{"formula": "Rb3Mn2F9 (rubidium manganese fluoride)", "sg": "P63/mmc, No. 194", "xc": "r²SCAN", "total magnetic moment per atom [μ_B/atom]": 0.6}
{"formula": "ordered Hf0.5Zr0.5Mo2N3", "sg": "P312, No. 149", "case": "-0.5% biaxial strain in the (0001) plane", "xc": "GGA-PBE", "N(E) within ~0.4 eV of EF [states/eV per atom]": 0.317}
{"formula": "InScO3 (indium scandium oxide)", "sg": "R3c, No. 161", "xc": "MACE-MPA-0 (machine-learned potential)", "average volume per atom [A^3/atom]": 13}
{"formula": "Sn-Cu compound Sn2Cu", "sg": "Fm-3m, No. 225", "xc": "GGA-PBE", "GH [GPa]": 14.91, "Hill-averaged Young's modulus [GPa]": 41.61, "elastic modulus C11 [GPa]": 108.1, "elastic modulus C12 [GPa]": 45.27, "elastic modulus C44 [GPa]": 8.59, "Hill-averaged Poisson ratio": 0.395}
{"formula": "Hg3SeTe2", "sg": "P-3m1", "xc": "GGA-PBE", "remark": "doubtful", "N(E) within ~0.2 eV of EF [states/eV per atom]": 0.446}
{"formula": "copper niobium selenide", "sg": "P-43m, No. 215", "case": "on the lattice of Cu3NbS4", "xc": "GGA-PBEsol", "remark": "without LO-TO splitting", "highest Γ-point phonon frequency [cm^-1]": 325}
{"formula": "MgSnS2 (magnesium tin sulfide)", "sg": "P4/mmm, No. 123", "xc": "r²SCAN", "N(E) within ~0.2 eV of EF [states/eV per atom]": 0.028}
{"formula": "ordered Mg0.25Cd0.5Zn0.25S", "sg": "P3m1, No. 156", "xc": "GGA-PBEsol", "conduction-band effective mass [m_0]": 0.17}
{"formula": "Pt-Ag-Cu-Co compound PtAgCuCo", "sg": "Pmmm, No. 47", "xc": "WC", "N(E) within ~0.2 eV of EF [states/eV per atom]": 1.303, "average band velocity magnitude at EF [10⁵ m/s]": 2.303, "degree of spin polarisation around EF [%]": -74.91, "maximum atom-resolved spin moment [μ_B]": 1.920}
{"formula": "tetragonal LaOF", "sg": "P4/nmm", "case": "-2.4% uniaxial strain along [110]", "xc": "GGA-PBEsol", "average transverse strain [%]": 0.615}
{"formula": "Ga4Se3Te3", "sg": "Cm", "xc": "PBE+D3(BJ)", "E_form [eV per atom]": -0.2}
{"formula": "ordered Mo3Ga0.5Al0.5", "sg": "Pm-3, No. 200", "xc": "r²SCAN", "calculated bandgap energy [eV]": 0.0}
{"formula": "α-gallium phosphate", "sg": "P3121, No. 152", "case": "+2% biaxial strain in the (0001) plane", "expt.": "unstrained GaPO4 (α-quartz homeotype, P3121): density = 3.57 g/cm³ (single crystal, 298 K); unstrained GaPO4 (α-quartz structure, P3121): a = 4.874, c = 11.033 Å (173 K, diffraction)", "xc": "GGA-PBE", "unit-cell parameter a [angstrom]": 5.110, "c [angstrom]": 11.14, "density ρ [g cm⁻³]": 3.257, "⟨dNN⟩ [angstrom]": 1.596, "shortest Ga nearest-neighbour distance [angstrom]": 1.842, "distance from gallium to the furthest atom in its first coordination sphere [angstrom]": 1.847}
{"formula": "Ru-Pt-Ni compound Ru2PtNi", "sg": "P2/m, No. 10", "case": "on the lattice of Fe2PtNi", "xc": "GGA-PBEsol", "total magnetic moment per atom [μ_B/atom]": 0.0}
{"formula": "ordered Cd0.25Mg0.75S0.5Se0.5", "sg": "Cmm2, No. 35", "case": "+1.5% biaxial strain in the (001) plane", "xc": "GGA-PBEsol", "unit-cell parameter a [angstrom]": 8.368, "lattice constant b [angstrom]": 8.379, "c [angstrom]": 5.694, "density ρ [g cm⁻³]": 3.389, "⟨dNN⟩ [angstrom]": 2.502, "shortest Se nearest-neighbour distance [angstrom]": 2.561}
{"formula": "ordered Ge1.5Si1.5N4", "sg": "C2, No. 5", "case": "+2.4% uniaxial strain along [100]", "xc": "PET-OMat-S (machine-learned potential)", "E_strained − E_unstrained [meV atom⁻¹]": 6.466, "uniaxial stress (+ tensile, − compressive) [GPa]": 8.046}